Computed values

Compound & Symmetry & Case & Functional & Remark & Result & lab value \\
\hline
Ti3RuPd4 & P4/mmm & (110) surface, 4.5 Å film & HSE06 & - & work function Φ 4.29 eV & - \\
Zn$_3$Cd$_5$S$_7$Se & P3m1 & S-site Cl (site 5 of 7), 1 in 21 & HSE06 & doubtful: it includes the strain energy of another functional's geometry & energy of substitution 1.25 eV & - \\
Pd$_2$B & Pnnm & Pd-site W, 1 in 16 & r²SCAN & - & energy of substitution 2.25 eV & - \\
Sn$_{12}$ScLa$_3$ & P4/mmm & neutral vacancy on the Sn sublattice (site 3 of 5), 32-atom cell, from the pure elements & PBEsol & - & formation energy E$_f$ 1.05 eV & - \\
Zn$_2$IrY$_3$Mg$_3$ & P-62m & - & r²SCAN+SOC & - & D(E) averaged from about 0.2 eV below to about 0.2 eV above E$_F$ 1.013 states/eV per atom & - \\
HfNb2Al2 & P4/mbm & Si substituting for Al, 1 in 12 & r²SCAN & - & length of lattice vector a 7.169 Å; unit-cell parameter c 3.444 Å; average of the 9 shortest interatomic distances from the doping site 2.680 Å; per-atom volume change ΔV/V$_0$ -0.779 % & - \\
Co2SnGe & P21/c & (001) surface, 10.7 Å film & HSE06 & doubtful: it includes the strain energy of another functional's geometry & specific surface energy 0.66 J/m2 & - \\
AlRuSr$_2$O$_6$ & Fm-3m & neutral vacancy on the Sr sublattice, 40-atom cell & r²SCAN & not the ground state & total magnetization of the cell 10 μB; maximum spin magnetic moment on a single atom 1.670 μB & - \\
Ag8In2Sn & C2/m & - & PET-MAD-S 1.6 (machine-learned potential) & - & G$_{VRH}$ 16.25 GPa; VRH Young's modulus 45.33 GPa; Poisson's ratio from the Hill-averaged bulk and shear moduli 0.395; polycrystalline longitudinal elastic wave velocity v$_l$ 3.102 km/s; v$_t$ (polycrystal) 1.294 km/s; Debye temperature from elastic constants 163.8 K & - \\
PbSn2HgTe4 & P2/m & - & r²SCAN+SOC & - & D(E) averaged from about 0.4 eV below to about 0.4 eV above E$_F$ 0.350 states/eV per atom & - \\
Hf2Ti2BiSb & I4mm & (100) surface, 7.9 Å film & r²SCAN & - & D(E) averaged from about 0.2 eV below to about 0.2 eV above E$_F$ 1.108 states/eV per atom & - \\
Mn2AgSnSe4 & I-42m & neutral Mn vacancy, 32-atom cell & HSE06 & - & total magnetization of the cell 3.273 μB; maximum spin magnetic moment on a single atom 4.446 μB & - \\
Ge3Sn3Si2 & Cm & - & GFN1-xTB (tight binding) & - & incompressibility 70 GPa & - \\
InTlCo$_3$O$_8$ & Cm & - & HSE12 & doubtful & calculated E$_{gap}$ 1.58 eV & - \\
AuCrSe$_4$ & P2/m & Cr-site Nb, 1 in 4 & r²SCAN & - & maximum spin magnetic moment on a single atom 3.014 μB & - \\
ReMoTaS$_6$ & - & atomically thin sheet & r²SCAN+rVV10 & - & E$_{vac}$ − E$_{CBM}$ 4.61 eV & - \\
Sn$_4$GeSe$_{10}$ & C2/m & atomically thin sheet, 2 layers & LDA & - & cleaving energy 0.21 J/m2 & - \\
Al$_4$GaIr$_5$ & P4/mmm & neutral Ga-on-Al antisite defect (site 2 of 2), 40-atom cell, from the pure elements & HSE06 & doubtful: it includes the strain energy of another functional's geometry & formation energy E$_f$ 1.21 eV & - \\
BaYSe2F & P4/mmm & Sr substituting for Y, 1 in 8 & HSE06 & doubtful & energy of substitution 2.98 eV & - \\
(100)-oriented SnGe$_2$ surface & C2/m & 18.9 Å film, hydrogen-capped & r²SCAN & - & calculated direct gap E$_g$,dir 0.222 eV & - \\
Sr2FeRuO6 & Fm-3m & - & LDA & doubtful: it includes the strain energy of another functional's geometry & ΔE$_{mix}$ vs. Pm-3m SrFeO$_3$ and Pm-3m SrRuO$_3$ 26.28 meV/atom & - \\
Sc$_2$Sb$_2$Se$_3$Te$_3$ & Cm & atomically thin sheet, 2 layers & rVV10 & doubtful & E$_{vac}$ − E$_{VBM}$ 4.26 eV & - \\
(001)-oriented Pt$_4$La$_3$Ge$_2$ surface & C2/m & 16.5 Å film & BEEF-vdW & - & D(E) averaged from about 0.2 eV below to about 0.2 eV above E$_F$ 0.622 states/eV per atom & - \\
In$_3$Cu$_4$ScO$_8$ & P2/m & - & revPBE0 & - & calculated largest energy gap near the Fermi level 2.756 eV; calculated electronic gap between occupied and empty levels 2.756 eV & - \\
AlCu$_3$ & Pm-3n & - & r²SCAN & - & D(E) averaged from about 0.4 eV below to about 0.4 eV above E$_F$ 0.269 states/eV per atom & - \\
LaYGe3 & Cmcm & - & HSE06 & - & calculated E$_{gap}$ 0.00 eV & - \\
hafnium disulfide (HfS$_2$) & R-3m & - & HSE06+D3 & - & length of lattice vector a 3.618 Å; unit-cell parameter c 18.43 Å; density 5.786 g/cm³; average nearest-neighbor distance ⟨d$_{NN}$⟩ 2.533 Å; average nearest-neighbor distance around Hf (CN = 6) 2.533 Å & HfS2 (hexagonal, P-3m1): density 6.03 g/cm³ (theoretical density) \\
InZrY$_2$C & P4/mmm & In-site Ag, 1 in 6 & r²SCAN & - & energy of substitution 1.64 eV & - \\
FeHf$_5$Sb$_2$ & C2/c & Fe-site Mo, 1 in 4 & PBEsol & - & D(E) averaged from about 0.4 eV below to about 0.4 eV above E$_F$ 0.940 states/eV per atom & - \\
AuMnO$_3$ & P2$_1$/m & - & LDA+U & not the ground state & effective mass of electrons 1.13 m0 & - \\
lead dioxide (PbO$_2$) & C2/m & (001) face, 8.4 Å film & r²SCAN & - & E$_{vac}$ − E$_{VBM}$ 7.78 eV & - \\
Zr6MnIn2 & P-62m & neutral Zr vacancy (14-fold site), 27-atom cell, from the pure elements & MS-B86bl & doubtful: it includes the strain energy of another functional's geometry & formation energy E$_f$ 2.96 eV & - \\